Crystal & Method & Remark & Result \\
\hline
Fm$\bar{3}$m Ag(100)/Pbcm PbO(100) & r2SCAN+rVV10 & this method failed a lab check: work of separation & ideal work of separation (W$_{sep}$) 0.668 J m-2 \\
Fm$\bar{3}$m Pt(111)/P$\bar{6}$m2 TaN(11$\bar{2}$0), coincidence cell 3 & r2SCAN+rVV10 & - & ideal work of separation (W$_{sep}$) 4.36 J m-2; shortest distance across the interface 2.06 Å; work function of Pt minus that of TaN 1.15 eV \\